formula, system, theory, remark, initial-state Zn 1s binding-energy shift (relative to its element's mean in the defect-free film) [eV], initial-state Zn 1s binding-energy shift (relative to the same atom without the defect) [eV]
amorphous InGaZnO4 (cooled at 270 K/ps), "Zn atom (with a share of the trapped electrons; neighbours O at 1.99, 2.12 and 2.15 Å; nearest metal Zn at 2.50 Å; 1.81 Å from the defect) at an O vacancy holding one H (charge -1; as H on metal; the missing O was bonded to 1 In, 1 Ga and 2 Zn; nearest metals Zn at 1.7 Å, Zn at 1.8 Å, Ga at 1.8 Å, In at 2.6 Å and Zn at 3.3 Å)", r²SCAN, "not checked against measurements; a learned potential made the glass; it may ionize in a larger cell; metals trap two of the electrons, and in HSE06 such forms are almost never as stable as charge +1; without the cell's charged background, about 0.2 eV higher per unit of positive charge; with the core hole its sign may differ", 0.65, 0.31